Calculations on MnTaO4 (C2/m) (at 300 K) with r2SCAN+U yield a median mean free path of heat-carrying phonons of 47 nm, a thermal-conductivity-weighted median phonon group velocity of 2.9 km s⁻¹ and a median phonon lifetime (heat-carrying modes) of 11 ps.

Calculations on Sr4Mn3Ge3O15 (No. 176) with r2SCAN+U (remark: has imaginary modes; without LO-TO splitting) yield a maximum zone-center phonon frequency (no LO-TO splitting) of 782 cm⁻¹.

With DFT-r2SCAN, we obtain for Mg2SnGeP4 (No. 82) (temperature: 600 K) a 50% thermal conductivity accumulation frequency of 51 cm⁻¹ and a 90% thermal conductivity accumulation frequency of 133 cm⁻¹.

With DFT-r2SCAN, we obtain for Sm2US5 (No. 62) an rms atomic displacement of samarium per Cartesian direction at 0 K of 0.035 Å, an rms atomic displacement of uranium per Cartesian direction at 0 K of 0.030 Å and an rms atomic displacement of sulfur per Cartesian direction at 0 K of 0.051 Å.

With DFT-r2SCAN, we obtain for Bi3ScO7 (C2221) a V/N of 14.2 Å³ per atom.

With DFT-r2SCAN, we obtain for CoSF (No. 10) (remark: without LO-TO splitting) a maximum zone-center phonon frequency (no LO-TO splitting) of 420 cm⁻¹.

Calculations on electrons in YScO3 (R-3) with HSE06 + spin-orbit coupling yield a thermopower S with 1e+18 carriers/cm³ at 600 K of -789 μV/K, a thermopower S with 1e+19 carriers/cm³ at 600 K of -591 μV/K, a thermopower S with 1e+20 carriers/cm³ at 600 K of -393 μV/K and a thermopower S with 1e+21 carriers/cm³ at 600 K of -205 μV/K.

Calculations on electrons in bismuth telluride (No. 12) with r2SCAN + spin-orbit coupling (remark: The undoped crystal's own electrons and holes change the coefficient by 10 μV/K or more up to 10¹⁹ per cm³ at 300 K, up to 10¹⁹ at 600 K and up to 10²⁰ at 900 K, and the second set's often at heavier doping and lower temperature too. Those values hang on the gap, and on giving electrons and holes the same relaxation time. r2SCAN usually makes a gap too narrow. HSE06 gives these bands a gap of 0.13 eV) yield a thermopower S with 1e+18 carriers/cm³ at room temperature of -81 μV/K, a thermopower S with 1e+19 carriers/cm³ at room temperature of -151 μV/K, a thermopower S with 1e+20 carriers/cm³ at room temperature of -60 μV/K and a thermopower S with 1e+21 carriers/cm³ at room temperature of -17 μV/K.

Calculations on Fe6GeSi (P4/mmm) with DFT-r2SCAN yield a pressure shift rate of the highest-frequency vibrational mode of 3.3 cm-1/GPa, a Gruneisen parameter of the highest phonon mode of 1.68, a minimum of −∂ln ωi/∂ln V over modes with ωi ≥ 50 cm-1 of 1.5 and a K of 173 GPa.

Calculations on copper chromium selenophosphate (No. 5) with r2SCAN+rVV10 (remark: without LO-TO splitting) yield a maximum zone-center phonon frequency (no LO-TO splitting) of 490 cm⁻¹.

With DFT-r2SCAN, we obtain for AgCu2MnSe4 (No. 121) a mean force-constant self-term for Ag of 58 N/m, a mean force-constant self-term for Cu of 82 N/m, a mean force-constant self-term for Mn of 138 N/m and a mean force-constant self-term for Se of 109 N/m.

Calculations on inverse spinel magnesium orthostannate (No. 74) (temperature: 300 K) with DFT-r2SCAN yield a lattice thermal conductivity of 24 W/mK, a κL (isotopically pure) of 25 W/mK, a lattice thermal conductivity of a polycrystal with 100 nm grains of 11 W/mK, a thermal diffusivity due to phonons of 9.0 mm²/s, a volumetric specific heat at constant volume of 2.66 MJ/(m³ K) and a specific-heat-weighted anharmonic phonon linewidth in percent of frequency of 0.85.

Calculations on electrons in YScO2Te (P21/m) with r2SCAN + spin-orbit coupling yield a largest ratio of power factor to scattering time at room temperature of 7.4 ×10¹⁰ W/(m K² s), a largest ratio of power factor to scattering time at 600 K of 21 ×10¹⁰ W/(m K² s) and a largest ratio of power factor to scattering time at 900 K of 36 ×10¹⁰ W/(m K² s).

Calculations on BaBi2F12 (P1) with r2SCAN and r2SCAN+rVV10 (remark: signs depend on the cell's orientation) yield a lattice contribution to the linear electro-optic coefficient r33 of -3.62 pm/V, a lattice contribution to the linear electro-optic coefficient r13 of -3.28 pm/V, a lattice contribution to the linear electro-optic coefficient r23 of -2.53 pm/V, a lattice contribution to the linear electro-optic coefficient r12 of 2.58 pm/V, a lattice contribution to the linear electro-optic coefficient r11 of 2.16 pm/V and a lattice contribution to the linear electro-optic coefficient r51 of -1.37 pm/V.

With PBEsol + spin-orbit coupling, we obtain for LaYPd4Sn2 (P-6m2) a room-temperature resistivity of 23.0 μΩ-cm.

Calculations on CeTi2O6 (No. 15) with DFT-r2SCAN yield a Ce a-axis RMS displacement at 298 K of 0.069 Å, an rms displacement u_rms of Ce along [010] at T = 298 K of 0.088 Å, a root mean square atomic displacement (Ce, ∥ c, 298 K) of 0.069 Å, a Ti a-axis RMS displacement at 298 K of 0.076 Å, an rms displacement u_rms of Ti along [010] at T = 298 K of 0.072 Å and a root mean square atomic displacement (Ti, ∥ c, 298 K) of 0.068 Å.